Calculated properties

Neutral antisite iron on the vanadium sublattice (Fe(V)) in VFe6Ir in P4/mmm, #123 (32-atom cell, from the pure elements) was studied in PET-OMat-S (machine-learned potential), where its E_form equals 0.49 eV.
La2Y4Sn3O2 in I4/mmm, #139 was studied in vdW-DF2, where its electronic density of states near the Fermi level (within about 0.4 eV) equals 0.566 states/eV per atom.
A copper-for-palladium substitution (Cu(Pd)) in Pd2P in Fm-3m, #225 (1 in 16) was studied in HSE06, where its substitution energy E_sub equals 0.66 eV.
Within r²SCAN, the neutral zirconium vacancy (V(Zr)) (site 1 of 2) in Zr3MoRu2Si3 in Cm, #8 (27-atom cell) is found to have an average displacement of first-nearest-neighbor atoms away from the defect site of -0.054 Å and a maximum host-atom displacement Δr_max of 0.183 Å.
S substituting for Br in a sheet of CdMn2Br6 (1 in 24) was studied in LDA, where its cell spin magnetic moment equals 39 μ_B and its largest local spin magnetic moment μ_spin equals 4.771 μ_B.
A gallium-for-tin substitution (Ga(Sn)) in SnGe5 in P2_1/m, #11 (1 in 8) was studied in GGA-PBEsol, where its electronic density of states near the Fermi level (within about 0.4 eV) equals 0.115 states/eV per atom.
Within LDA, the neutral zinc vacancy (V(Zn)) (site 4 of 5) in Sr2Zn7Al in P-4m2, #115 (30-atom cell) is found to have an electronic density of states near the Fermi level (within about 0.4 eV) of 0.489 states/eV per atom.
A sheet of SbTeBr in P3m1 (1 layer) was studied in N12 (remark: doubtful), where its electron affinity χ equals 4.75 eV.
Ta2RuPt in C2/m was studied in BEEF-vdW, where its electronic density of states near the Fermi level (within about 0.2 eV) equals 0.804 states/eV per atom.
The (10-10) surface of Y3PtPd2In3 in P-62m (6.6 Å film) was studied in r²SCAN, where its workfunction equals 3.15 eV.
A tin-for-iron substitution (Sn(Fe)) in L21 Co2FeAl (1 in 8) was studied in HSE06, where its electronic density of states near the Fermi level (within about 0.4 eV) equals 0.390 states/eV per atom, its spin polarization around the Fermi energy equals -27.60 %, its cell spin magnetic moment equals 38.17 μ_B and its largest local spin magnetic moment μ_spin equals 3.199 μ_B.
Within HSE06, MgBe3Ge4P8 in C2, #5 is found to have a median of the optical transition energies of 5.580 eV and an alloy formation enthalpy from the I-42d parent compounds MgGeP2 and BeGeP2 of 41.27 meV atom⁻¹.
The (100) surface of Zn5S2SeTe2 in I-4m2 (6.1 Å film) was studied in HSE06, where its average nearest-neighbor distance equals 2.413 Å, its slab thickness between the outermost nuclei equals 4.714 Å and its shortest interatomic contact equals 2.304 Å.
A silicon-for-gallium substitution (Si(Ga)) (site 1 of 3) in Sr2PtPd3Ga4 in P-4m2, #115 (1 in 16) was studied in v2-sregTM, where its electronic density of states near the Fermi level (within about 0.4 eV) equals 0.510 states/eV per atom.
Within WC, RhAsP in P2_1/c, #14 (remark: doubtful: it includes the strain energy of another functional's geometry) is found to have a ΔH_f of -0.65 eV per atom.
Within HSE06, a mercury-for-gallium substitution (Hg(Ga)) in Sr2RuGa6 in P-3, #147 (1 in 18) is found to have an electronic density of states near the Fermi level (within about 0.4 eV) of 0.342 states/eV per atom.